{"compound": "YIrCu", "space_group": "Imma", "system": "gap: HSE06", "method": "Meep, on r²SCAN", "mask's difference in best focus between two pitches [nm]": 9.6, "contrast of the mask's dense lines [%]": 94.2}
{"compound": "orthorhombic IrSi", "system": "gap: HSE06", "method": "an index that was given by hand", "remark": "with an index that was given by hand", "mask's difference in best focus between two pitches [nm]": 5.0, "thickness for an optical density of 3 at 193 nm [nm]": 36, "contrast of the mask's dense lines [%]": 95.3, "film's refractive index n at 193 nm": 2.78, "film's extinction coefficient k at 193 nm": 2.80}
{"compound": "Sr3Mg2CdZn3Sb6", "space_group": "P31m", "system": "gap: HSE06", "method": "Meep, on r²SCAN with the gap of HSE06", "mask's difference in best focus between two pitches [nm]": 14.8, "contrast of the mask's dense lines [%]": 92.4}
{"compound": "BaBi3O4SeI", "space_group": "P4/nmm", "system": "gap: HSE06", "method": "Meep, on r²SCAN with the gap of HSE06", "mask's difference in best focus between two pitches [nm]": 6.0, "contrast of the mask's dense lines [%]": 97.2}
{"compound": "ReB3 (rhenium boride)", "space_group": "P-6m2", "system": "gap: HSE06", "method": "Meep, on r²SCAN", "mask's difference in best focus between two pitches [nm]": 6.2, "contrast of the mask's dense lines [%]": 98.8}
{"compound": "Pb2LaCu3O7 (lead lanthanum copper oxide)", "space_group": "Pmmm", "system": "gap: HSE06", "method": "an index that was given by hand", "remark": "with an index that was given by hand", "mask's difference in best focus between two pitches [nm]": 13.0, "thickness for an optical density of 3 at 193 nm [nm]": 71, "contrast of the mask's dense lines [%]": 99.6, "film's refractive index n at 193 nm": 2.96, "film's extinction coefficient k at 193 nm": 1.43}
{"compound": "HgIn4P5 (mercury indium phosphide)", "space_group": "I-4", "system": "gap: HSE06", "method": "an index that was given by hand", "remark": "with an index that was given by hand", "mask's difference in best focus between two pitches [nm]": 15.3, "thickness for an optical density of 3 at 193 nm [nm]": 46, "contrast of the mask's dense lines [%]": 91.8, "film's refractive index n at 193 nm": 0.79, "film's extinction coefficient k at 193 nm": 2.47}
{"compound": "Sc2SnSe4 (scandium tin selenide)", "space_group": "R-3m", "system": "gap: HSE06", "method": "Meep, on r²SCAN+rVV10 with the gap of HSE06", "mask's difference in best focus between two pitches [nm]": 11.0, "contrast of the mask's dense lines [%]": 93.6}
{"compound": "SrAg2SiSe4", "space_group": "I222", "system": "gap: HSE06", "method": "Meep, on r²SCAN with the gap of HSE06", "mask's difference in best focus between two pitches [nm]": 6.3, "contrast of the mask's dense lines [%]": 98.6}
{"compound": "Bi2Nb9O7", "space_group": "I4mm", "system": "gap: HSE06", "method": "Meep, on r²SCAN", "mask's difference in best focus between two pitches [nm]": 9.2, "contrast of the mask's dense lines [%]": 93.9}
{"compound": "PrOs4B4 (praseodymium osmium boride)", "space_group": "P4_2/n", "system": "gap: HSE06", "method": "an index that was given by hand", "remark": "with an index that was given by hand", "mask's difference in best focus between two pitches [nm]": 5.4, "thickness for an optical density of 3 at 193 nm [nm]": 48, "contrast of the mask's dense lines [%]": 97.4, "film's refractive index n at 193 nm": 2.50, "film's extinction coefficient k at 193 nm": 2.13}
{"compound": "intermetallic Co2TaGa", "space_group": "Fm-3m", "system": "gap: HSE06", "method": "an index that was given by hand", "remark": "with an index that was given by hand", "mask's difference in best focus between two pitches [nm]": 5.7, "thickness for an optical density of 3 at 193 nm [nm]": 45, "contrast of the mask's dense lines [%]": 94.3, "film's refractive index n at 193 nm": 2.00, "film's extinction coefficient k at 193 nm": 2.34}
{"compound": "Ta2Nb2C3S2", "space_group": "P-3m1", "system": "gap: HSE06", "method": "Meep, on r²SCAN+D4", "mask's difference in best focus between two pitches [nm]": 5.4, "contrast of the mask's dense lines [%]": 94.4}
{"compound": "intermetallic ThIrSn", "space_group": "P-62m", "system": "gap: HSE06", "method": "Meep, on r²SCAN", "mask's difference in best focus between two pitches [nm]": 8.9, "contrast of the mask's dense lines [%]": 92.4}
{"compound": "Hf3CN", "space_group": "Fddd", "system": "gap: HSE06", "method": "Meep, on r²SCAN", "mask's difference in best focus between two pitches [nm]": 7.2, "contrast of the mask's dense lines [%]": 99.5}
{"compound": "Bi4AsO4Te", "space_group": "Cmmm", "system": "gap: HSE06", "method": "an index that was given by hand", "remark": "with an index that was given by hand", "mask's difference in best focus between two pitches [nm]": 6.0, "thickness for an optical density of 3 at 193 nm [nm]": 54, "contrast of the mask's dense lines [%]": 96.1, "film's refractive index n at 193 nm": 1.90, "film's extinction coefficient k at 193 nm": 1.97}
{"compound": "KTaSb2O6", "space_group": "Pa-3", "system": "gap: HSE06", "method": "Meep, on r²SCAN with the gap of HSE06", "mask's difference in best focus between two pitches [nm]": 8.5, "contrast of the mask's dense lines [%]": 99.9}
{"compound": "intermetallic Hf18Rh2Bi7", "space_group": "P-62m", "system": "gap: HSE06", "method": "Meep, on r²SCAN", "mask's difference in best focus between two pitches [nm]": 7.1, "contrast of the mask's dense lines [%]": 94.3}